Simulation summary

Crystal  Symmetry  Functional  Result
Y5Ru4Ag  P4/mmm  r2SCAN  interband imaginary permittivity ε″ at 0.5 eV 79; interband imaginary permittivity ε″ at 0.75 eV 36; interband imaginary permittivity ε″ at 1 eV 18; interband imaginary permittivity ε″ at 1.25 eV 16; interband imaginary permittivity ε″ at 1.5 eV 13; interband imaginary permittivity ε″ at 2 eV 12
monoclinic Mg$_3$In$_4$Sn$_4$  No. 12  r2SCAN  real part of the dielectric constant at a wavelength of 633 nm -26; absorptive part ε$_2$ of the complex permittivity for 633 nm light 17
TaNb2Ir  Ama2  r2SCAN  enthalpy of formation -0.51 eV atom⁻¹
tetragonal Zr$_5$Ru$_4$Pd  No. 123  r2SCAN  density of electronic states at ε$_F$ 0.53 per eV per atom